Computed values

Crystal & Space group & Functional & Result \\
\hline
orthorhombic Mn₂ZrNbO₈ (manganese zirconium niobium oxide) & Cmmm, orthorhombic & r2SCAN+U & ⟨V_Bader⟩(Mn) 7.4 Å^3; ⟨V_Bader⟩(Zr) 9.9 Å^3; ⟨V_Bader⟩(Nb) 8.9 Å^3; ⟨V_Bader⟩(O) 12.4 Å^3 \\
rhombohedral AgFe₃C₄O₁₂ & R32, rhombohedral & r2SCAN+U & ⟨V_Bader⟩(Ag) 17.4 Å^3; ⟨V_Bader⟩(Fe) 8.9 Å^3; ⟨V_Bader⟩(C) 2.9 Å^3; ⟨V_Bader⟩(O) 12.7 Å^3 \\
monoclinic Sr₃Ag₃Sn intermetallic & C2/m, monoclinic & r2SCAN & ⟨V_Bader⟩(Sr) 23.0 Å^3; ⟨V_Bader⟩(Ag) 36.9 Å^3; ⟨V_Bader⟩(Sn) 39.5 Å^3 \\
tetragonal PuAuBi₂ intermetallic & P4/nmm, tetragonal & r2SCAN+rVV10 & ⟨V_Bader⟩(Pu) 22.2 Å^3; ⟨V_Bader⟩(Au) 22.8 Å^3; ⟨V_Bader⟩(Bi) 29.5 Å^3 \\
tetragonal SrLa₂Ta₂N₆ (strontium lanthanum tantalum nitride) & I4/mmm, tetragonal & r2SCAN & ⟨V_Bader⟩(Sr) 16.4 Å^3; ⟨V_Bader⟩(La) 19.5 Å^3; ⟨V_Bader⟩(Ta) 11.5 Å^3; ⟨V_Bader⟩(N) 15.2 Å^3 \\
triclinic Na₂YCuF₈ (sodium yttrium copper fluoride) & P1̄, triclinic & r2SCAN & ⟨V_Bader⟩(Na) 8.2 Å^3; ⟨V_Bader⟩(Y) 12.6 Å^3; ⟨V_Bader⟩(Cu) 9.3 Å^3; ⟨V_Bader⟩(F) 15.8 Å^3 \\
tetragonal CuYPO & P4/nmm, tetragonal & r2SCAN & ⟨V_Bader⟩(Y) 13.3 Å^3; ⟨V_Bader⟩(Cu) 12.4 Å^3; ⟨V_Bader⟩(P) 22.7 Å^3; ⟨V_Bader⟩(O) 12.6 Å^3 \\
monoclinic Hf₆CN₅ & C2/m, monoclinic & r2SCAN & ⟨V_Bader⟩(Hf) 11.1 Å^3; ⟨V_Bader⟩(C) 13.2 Å^3; ⟨V_Bader⟩(N) 12.3 Å^3 \\
tetragonal Na₅NdW₄O₁₆ (sodium neodymium tungsten oxide) & I4₁/a, tetragonal & r2SCAN & ⟨V_Bader⟩(Na) 9.0 Å^3; ⟨V_Bader⟩(Nd) 15.6 Å^3; ⟨V_Bader⟩(W) 10.8 Å^3; ⟨V_Bader⟩(O) 17.0 Å^3 \\
orthorhombic Ni₂AlO₅B & Pbam, orthorhombic & r2SCAN+U & ⟨V_Bader⟩(Ni) 8.5 Å^3; ⟨V_Bader⟩(Al) 3.3 Å^3; ⟨V_Bader⟩(B) 1.5 Å^3; ⟨V_Bader⟩(O) 11.7 Å^3 \\
rhombohedral NaSr₃CoO₆ (sodium strontium cobalt oxide) & R3̄c, rhombohedral & r2SCAN+U & ⟨V_Bader⟩(Na) 7.8 Å^3; ⟨V_Bader⟩(Sr) 16.2 Å^3; ⟨V_Bader⟩(Co) 6.6 Å^3; ⟨V_Bader⟩(O) 14.1 Å^3 \\
cubic NdNi₄Cd intermetallic & F4̄3m, cubic & r2SCAN & ⟨V_Bader⟩(Nd) 17.0 Å^3; ⟨V_Bader⟩(Ni) 13.5 Å^3; ⟨V_Bader⟩(Cd) 17.2 Å^3 \\
orthorhombic FrV₂S₄ (francium vanadium sulfide) & Pnnm, orthorhombic & r2SCAN & ⟨V_Bader⟩(Fr) 38.9 Å^3; ⟨V_Bader⟩(V) 9.4 Å^3; ⟨V_Bader⟩(S) 25.2 Å^3 \\
tetragonal Nb₂La₃N₅Se₂ & I4/mmm, tetragonal & r2SCAN & ⟨V_Bader⟩(La) 19.3 Å^3; ⟨V_Bader⟩(Nb) 9.9 Å^3; ⟨V_Bader⟩(N) 13.5 Å^3; ⟨V_Bader⟩(Se) 29.4 Å^3 \\
cubic ScNiZnIn intermetallic & F4̄3m, cubic & r2SCAN & ⟨V_Bader⟩(Sc) 11.1 Å^3; ⟨V_Bader⟩(Ni) 17.5 Å^3; ⟨V_Bader⟩(Zn) 16.4 Å^3; ⟨V_Bader⟩(In) 19.8 Å^3 \\
tetragonal ScPt₅Ge (scandium platinum germanide) & P4/mmm, tetragonal & r2SCAN & ⟨V_Bader⟩(Sc) 9.1 Å^3; ⟨V_Bader⟩(Pt) 18.5 Å^3; ⟨V_Bader⟩(Ge) 11.1 Å^3 \\
C16H20Cl2CuN4O10 & P-1 & r2SCAN+rVV10 & ⟨V_Bader⟩(N) 12.8 Å^3; ⟨V_Bader⟩(H) 5.5 Å^3; ⟨V_Bader⟩(Cu) 10.8 Å^3; ⟨V_Bader⟩(C) 9.0 Å^3; ⟨V_Bader⟩(O) 16.1 Å^3; ⟨V_Bader⟩(Cl) 5.4 Å^3 \\
Y3Au4In7 & C2/m & r2SCAN & ⟨V_Bader⟩(Y) 17.3 Å^3; ⟨V_Bader⟩(Au) 27.9 Å^3; ⟨V_Bader⟩(In) 22.3 Å^3 \\
monoclinic ordered CuTe₀.₅S₁.₅ & Cc, monoclinic & r2SCAN & ⟨V_Bader⟩(Cu) 13.7 Å^3; ⟨V_Bader⟩(Te) 23.6 Å^3; ⟨V_Bader⟩(S) 23.3 Å^3 \\
Sr2IrN2 & I4/mmm & r2SCAN & ⟨V_Bader⟩(Sr) 17.8 Å^3; ⟨V_Bader⟩(Ir) 25.4 Å^3; ⟨V_Bader⟩(N) 17.2 Å^3 \\
monoclinic CsBa₂YCl₈ (cesium barium yttrium chloride) & P2/m, monoclinic & r2SCAN+rVV10 & ⟨V_Bader⟩(Cs) 35.9 Å^3; ⟨V_Bader⟩(Ba) 27.7 Å^3; ⟨V_Bader⟩(Y) 14.3 Å^3; ⟨V_Bader⟩(Cl) 33.1 Å^3 \\
monoclinic C₁₈H₁₀F₂N₂O₄ & P2₁/c, monoclinic & r2SCAN+rVV10 & ⟨V_Bader⟩(C) 8.9 Å^3; ⟨V_Bader⟩(H) 5.1 Å^3; ⟨V_Bader⟩(O) 16.8 Å^3; ⟨V_Bader⟩(N) 13.8 Å^3; ⟨V_Bader⟩(F) 15.3 Å^3 \\
orthorhombic YSc₂Ag₂ intermetallic & Cmcm, orthorhombic & r2SCAN & ⟨V_Bader⟩(Y) 18.1 Å^3; ⟨V_Bader⟩(Sc) 15.7 Å^3; ⟨V_Bader⟩(Ag) 30.2 Å^3 \\
orthorhombic BiY₂SbO₈ & Cmmm, orthorhombic & r2SCAN & ⟨V_Bader⟩(Y) 12.3 Å^3; ⟨V_Bader⟩(Bi) 13.3 Å^3; ⟨V_Bader⟩(Sb) 9.5 Å^3; ⟨V_Bader⟩(O) 14.8 Å^3 \\
YMg4Pd15 & P4/mmm & r2SCAN & ⟨V_Bader⟩(Y) 12.9 Å^3; ⟨V_Bader⟩(Mg) 5.4 Å^3; ⟨V_Bader⟩(Pd) 18.5 Å^3 \\
ZrI2Br & Cmcm & r2SCAN+rVV10 & ⟨V_Bader⟩(Zr) 14.8 Å^3; ⟨V_Bader⟩(I) 45.8 Å^3; ⟨V_Bader⟩(Br) 37.0 Å^3 \\
orthorhombic LiNi₃Si (lithium nickel silicide) & Cmcm, orthorhombic & r2SCAN & ⟨V_Bader⟩(Li) 2.5 Å^3; ⟨V_Bader⟩(Ni) 12.3 Å^3; ⟨V_Bader⟩(Si) 11.9 Å^3 \\
monoclinic RbCuHfTe₃ (rubidium copper hafnium telluride) & P2₁/m, monoclinic & r2SCAN+rVV10 & ⟨V_Bader⟩(Rb) 28.7 Å^3; ⟨V_Bader⟩(Cu) 15.3 Å^3; ⟨V_Bader⟩(Hf) 14.9 Å^3; ⟨V_Bader⟩(Te) 41.7 Å^3 \\
monoclinic Na₃BiBO₇P & P2₁/m, monoclinic & r2SCAN & ⟨V_Bader⟩(Na) 9.0 Å^3; ⟨V_Bader⟩(Bi) 19.0 Å^3; ⟨V_Bader⟩(B) 1.8 Å^3; ⟨V_Bader⟩(P) 2.9 Å^3; ⟨V_Bader⟩(O) 17.4 Å^3 \\
tetragonal Ba₂PdPt₄Sn₃ intermetallic & P4̄m2, tetragonal & r2SCAN & ⟨V_Bader⟩(Ba) 25.0 Å^3; ⟨V_Bader⟩(Pd) 20.3 Å^3; ⟨V_Bader⟩(Pt) 25.8 Å^3; ⟨V_Bader⟩(Sn) 20.5 Å^3 \\
rhombohedral As₂Te₂Se & R3̄m, rhombohedral & r2SCAN+rVV10 & ⟨V_Bader⟩(As) 19.3 Å^3; ⟨V_Bader⟩(Te) 35.1 Å^3; ⟨V_Bader⟩(Se) 24.4 Å^3 \\
tetragonal Dy₅Tl₃ intermetallic & I4/mcm, tetragonal & r2SCAN & ⟨V_Bader⟩(Dy) 22.0 Å^3; ⟨V_Bader⟩(Tl) 39.3 Å^3 \\